DFT results

crystal & space group & case & method & result \\
\hline
SrSCl & Immm & - & r2SCAN+U & share of the heat-carrying phonons' scattering that is by four-phonon collisions at 300 K by the Boltzmann equation in r2SCAN+U 12.6 % \\
SnVO₄ & #109 & temperature: 300 & r2SCAN+U & share of the heat-carrying phonons' scattering that is by four-phonon collisions at 300 K by the Boltzmann equation in r2SCAN+U 16.4 %; free path beyond which half of the heat is carried at 300 K by the Boltzmann equation in r2SCAN+U 13.1 nm \\
MoBr3 & P63/mcm & - & r2SCAN+U+rVV10 & share of the heat-carrying phonons' scattering that is by four-phonon collisions at 300 K by the Boltzmann equation in r2SCAN+U 25.9 %; free path beyond which half of the heat is carried at 300 K by the Boltzmann equation in r2SCAN+U 16.2 nm \\
Mg₃Nb₂O₈ & #15 & - & r2SCAN+U & share of the heat-carrying phonons' scattering that is by four-phonon collisions at 300 K by the Boltzmann equation in r2SCAN+U 6.0 % \\
Ca₂VCl₆ & #12 & - & r2SCAN+U+rVV10 & share of the heat-carrying phonons' scattering that is by four-phonon collisions at 300 K by the Boltzmann equation in r2SCAN+U 16.0 %; free path beyond which half of the heat is carried at 300 K by the Boltzmann equation in r2SCAN+U 14.1 nm \\
BaSr2Y2Cu2PtO10 & C2/m & temperature: 300, grain: 50 & r2SCAN+U & share of the heat-carrying phonons' scattering that is by four-phonon collisions at 300 K by the Boltzmann equation in r2SCAN+U 22.3 %; free path beyond which half of the heat is carried at 300 K by the Boltzmann equation in r2SCAN+U 2.2 nm; share of the lattice thermal conductivity in r2SCAN+U at 300 K that is left in grains of 50 nm 87.3 % \\
Cu₂Mg(PO₄)₂ & #14 & temperature: 300 & r2SCAN+U & share of the heat-carrying phonons' scattering that is by four-phonon collisions at 300 K by the Boltzmann equation in r2SCAN+U 12.0 %; free path beyond which half of the heat is carried at 300 K by the Boltzmann equation in r2SCAN+U 28.3 nm \\
Zn2W3O8 & P63mc & - & r2SCAN+U & share of the heat-carrying phonons' scattering that is by four-phonon collisions at 300 K by the Boltzmann equation in r2SCAN+U 4.8 %; rise in the lattice thermal conductivity in r2SCAN+U at 300 K with one isotope of each element 1.2 % \\